Computed values

α-cristobalite SiO2(101) with a single-silanol surface concentration of 4.9 × 10¹⁴ cm⁻², reaction O-Si(NCO)3* + H2O → O-Si(NCO)2(OH)* + HNCO (co-reactant's ligand exchange; following O-H* + Si(NCO)4 → O-Si(NCO)3* + HNCO; the grafted Si is bonded to one O of the surface), 1.63 nm² cell by transition-state theory on r2SCAN+rVV10 (remark: this method missed its lab check on barriers) → log10 reaction rate (s⁻¹ per free site, from the gas, 1 Torr, 100 °C) -1.6, log10 reaction rate (s⁻¹ per free site, from the gas, 1 Torr, 200 °C) -1.2, log10 reaction rate (s⁻¹ per free site, from the gas, 1 Torr, 300 °C) -0.9, log10 reaction rate (s⁻¹ per free site, from the gas, 1 Torr, 400 °C) -0.8, base-10 log of the elementary-step rate constant, in s⁻¹, from the adsorbed initial state at 100 °C -0.1, base-10 log of the elementary-step rate constant, in s⁻¹, from the adsorbed initial state at 200 °C 2.3
clean Si(111)-2×2 adatom surface, reaction SiH2Br2(g) → SiH2Br* + Br* (dissociative adsorption; SiH2Br goes to the Si rest atom and Br to the Si adatom) at an adatom and the nearest rest atom (bare Si and bare Si), 1.54 nm² cell by transition-state theory on RPBE//r2SCAN+rVV10 (remark: r2SCAN+rVV10 missed its lab check on barriers; a lower path may exist) → base-10 logarithm of the per-site rate (s⁻¹, per free site) of barrier crossing from the gas at 1 Torr and 400 °C -3.1, base-10 logarithm of the per-site rate (s⁻¹, per free site) of barrier crossing from the gas at 1 Torr and 600 °C -2.0, base-10 logarithm of the per-site rate (s⁻¹, per free site) of barrier crossing from the gas at 1 Torr and 800 °C -1.3, base-10 logarithm of the per-site rate (s⁻¹, per free site) of barrier crossing from the gas at 1 Torr and 1000 °C -0.8
slab of Ge(111) whose top-layer atoms are each capped with one H, etch step (*Ge)SiCl3 + HCl(g) → *GeH + SiCl4(g) (HCl breaking the last Si-Ge back bond), 1.25 nm² cell by transition-state theory on HSE06-D3(BJ)//r2SCAN+rVV10 (remark: r2SCAN+rVV10 missed its lab check on barriers) → log10 reaction rate (s⁻¹ per free site, from gas, 1 Torr, 25 °C) -28.3, log10 reaction rate (s⁻¹ per free site, from gas, 1 Torr, 250 °C) -15.0, log10 reaction rate (s⁻¹ per free site, from gas, 1 Torr, 600 °C) -7.8, log base 10 of the per-second reaction rate constant of the adsorbed species at 25 °C -23.6, log base 10 of the per-second reaction rate constant of the adsorbed species at 250 °C -8.9